First-principles data

r2SCAN shifted to the HSE06 gap run on Mn3FeS4 in P-43m, cubic finished: static refractive index n(0) = 2.29, electronic dielectric constant = 5.22, refractive index n (λ = 589 nm) = 2.47, threshold energy for direct absorption of 1 per micrometer = 2.48 eV, calculated absorption edge offset above E_g = 0.47 eV, threshold energy for direct absorption of 10 per micrometer = 2.49 eV
r2SCAN shifted to the HSE06 gap run on NaC4N3 in P-1, triclinic finished: static refractive index n(0) = 1.67, electronic dielectric constant = 2.80, refractive index n (λ = 589 nm) = 1.71, long-wavelength Δn = 0.409, optical birefringence at 589 nm = 0.446, Abbe number = 28
r2SCAN+rVV10 shifted to the HSE06 gap run on Rb2NbBr5Cl in I4mm, tetragonal finished: static refractive index n(0) = 1.94, electronic dielectric constant = 3.78, refractive index n (λ = 589 nm) = 2.03, long-wavelength Δn = 0.057, optical birefringence at 589 nm = 0.079, threshold energy for direct absorption of 1 per micrometer = 1.80 eV
r2SCAN+rVV10 shifted to the HSE06 gap run on K3Pu3TeS8 in R-3m, rhombohedral finished: static refractive index n(0) = 2.41, electronic dielectric constant = 5.83, refractive index n (λ = 589 nm) = 2.79, long-wavelength Δn = 0.380, optical birefringence at 589 nm = 0.757, threshold energy for direct absorption of 1 per micrometer = 2.17 eV
r2SCAN shifted to the HSE06 gap run on LaNb2O6Cl in Pnma, orthorhombic finished: static refractive index n(0) = 2.15, electronic dielectric constant = 4.64, refractive index n (λ = 589 nm) = 2.22, long-wavelength Δn = 0.048, optical birefringence at 589 nm = 0.049, Abbe number = 23
r2SCAN shifted to the HSE06 gap run on Sr2HfSnO6 in Fm-3m, cubic finished: static refractive index n(0) = 1.92, electronic dielectric constant = 3.67, refractive index n (λ = 589 nm) = 1.94, Abbe number = 46, threshold energy for direct absorption of 1 per micrometer = 6.42 eV, calculated absorption edge offset above E_g = 0.65 eV
r2SCAN shifted to the HSE06 gap run on Eu(CO3)F in C2, monoclinic finished: static refractive index n(0) = 2.03, electronic dielectric constant = 4.11, refractive index n (λ = 589 nm) = 2.46, long-wavelength Δn = 0.489, optical birefringence at 589 nm = 0.998, threshold energy for direct absorption of 1 per micrometer = 2.25 eV
r2SCAN shifted to the HSE06 gap run on Y3ReO7 in C222_1, orthorhombic finished: static refractive index n(0) = 2.10, electronic dielectric constant = 4.43, refractive index n (λ = 589 nm) = 2.23, long-wavelength Δn = 0.034, optical birefringence at 589 nm = 0.156, threshold energy for direct absorption of 1 per micrometer = 2.02 eV
r2SCAN shifted to the HSE06 gap run on Rb2K2IrO4 in C2/m, monoclinic finished: static refractive index n(0) = 1.86, electronic dielectric constant = 3.44, refractive index n (λ = 589 nm) = 1.94, long-wavelength Δn = 0.279, optical birefringence at 589 nm = 0.350, threshold energy for direct absorption of 1 per micrometer = 2.42 eV
r2SCAN shifted to the HSE06 gap run on CaMg2TcN4 in Pmn21 finished: static refractive index n(0) = 2.65, electronic dielectric constant = 7.01, refractive index n (λ = 589 nm) = 1.67, long-wavelength Δn = 0.231, optical birefringence at 589 nm = 0.519, threshold energy for direct absorption of 1 per micrometer = 1.35 eV
r2SCAN+rVV10 shifted to the HSE06 gap run on CsRb2CuCl5 in Ibam, orthorhombic finished: static refractive index n(0) = 1.66, electronic dielectric constant = 2.77, refractive index n (λ = 589 nm) = 1.74, long-wavelength Δn = 0.047, optical birefringence at 589 nm = 0.076, threshold energy for direct absorption of 1 per micrometer = 2.38 eV
r2SCAN+rVV10 shifted to the HSE06 gap run on Sr3SnCl8 in I4/mmm, tetragonal finished: static refractive index n(0) = 1.84, electronic dielectric constant = 3.40, refractive index n (λ = 589 nm) = 1.89, long-wavelength Δn = 0.001, optical birefringence at 589 nm = 0.002, Abbe number = 27